| compound | case | method | remark | 300 K lattice thermal conductivity k_⊥c [W/m·K] | lattice thermal conductivity along the c axis at 300 K [W/m·K] |
|---|---|---|---|---|---|
| 4H-SiC | Pd-for-C substitution (PdC), 4H polytype, hexagonal (h) C site, charge +2, no free-carrier scattering, 1e20 defects/cm³ | HSE06 (partly with r²SCAN force constants) + T-matrix and Boltzmann transport | the same calculation in r2SCAN missed its lab check on dopants that give free carriers; the defect's scattering is probably a little low; from a small supercell, whose images affect the defect strongly | 173 | 154 |